First-principles data

Within r2SCAN+rVV10 with HSE06 band edges + a hydrogenic model with r2SCAN's band mass, an Al atom occupying a Cd lattice site (Al_Cd) in hexagonal CdS (remark: this method missed its lab check) is found to have a trap level E_t − E_v (+/0) of 2.20 eV and a trap depth E_c − E_t (+/0) of 0.03 eV. Experimentally, CdS (P63mc) has a defect level below the conduction band of 0.03 eV (for Al, donor, on Cd site) and a defect level below the conduction band of 0.03 eV (for Al, donor, Cd site).
Pt in an interstitial position (Pt_i) in corundum (Al2O3) (lowest-energy configuration for each charge state) was studied in DFT-r2SCAN (remark: not checked against measurements), where its trap level E_t − E_v (2+/+) equals 2.95 eV, its shift per unit pressure of the (+2/+1) defect level measured from the valence band edge, E_T − E_V equals 3 meV/GPa and its pressure coefficient of E_C − ε(+2/+1) equals 47 meV/GPa.
Within DD-RSH-CAM, interstitial C in β-Ga2O3 in C2/m (remark: a lower state may be missing; the host's gap may be too wide; this method missed its lab check) is found to have a trap level E_t − E_v (4+/2+) of 3.31 eV, a trap depth E_c − E_t (4+/2+) of 2.44 eV, a trap level E_t − E_v (2+/0) of 4.58 eV and a trap depth E_c − E_t (2+/0) of 1.17 eV.
Within DFT-HSE06, a Sr atom occupying a Si lattice site (Sr_Si) in 4H-SiC (site 2a, first coordination shell 4 × C, average site–C distance 1.88 Å) (remark: the host's gap may be too narrow) is found to have a trap level E_t − E_v (2+/+) of 0.33 eV, a trap depth E_c − E_t (2+/+) of 2.81 eV, a trap level E_t − E_v (+/0) of 0.78 eV, a trap depth E_c − E_t (+/0) of 2.35 eV, a trap level E_t − E_v (0/-) of 1.17 eV and a trap depth E_c − E_t (0/-) of 1.97 eV.
Within DFT-HSE06, interstitial P in monoclinic ZrO2 in P21/c (remark: a lower state may be missing; an unsure finite-size correction; the host's gap may be too narrow; this method missed its lab check) is found to have a trap level E_t − E_v (5+/3+) of 2.51 eV and a trap depth E_c − E_t (5+/3+) of 2.76 eV.
Within DD-r2SCAN, an Os atom occupying a Hf lattice site (Os_Hf) in monoclinic HfO2 (lowest-energy configuration for each charge state) (remark: not checked against measurements) is found to have a trap level E_t − E_v (+/0) of 3.10 eV, a shift per unit pressure of the (+1/0) defect level measured from the valence band edge, E_T − E_V of 8 meV/GPa and a pressure coefficient of E_C − ε(+1/0) of 0 meV/GPa.
Interstitial Ta in alpha-Si3N4 in P31c was studied in DFT-HSE06 (remark: a lower state may be missing; spin-orbit coupling matters here, and is left out; less sure for a partly filled d or f shell; the carriers may be the host's own; a charge may not be stable; the host's gap may be too narrow; this method missed its lab check), where its trap level E_t − E_v (2-/3-) equals 5.60 eV and its trap depth E_c − E_t (2-/3-) equals 0.53 eV.
Within DFT-HSE06, Ti on Li's site in ferroelectric LiNbO3 in R3c (remark: less sure for a partly filled d or f shell; the host's gap is unsure; this method missed its lab check) is found to have a trap level E_t − E_v (3+/2+) of 3.75 eV and a trap depth E_c − E_t (3+/2+) of 1.48 eV.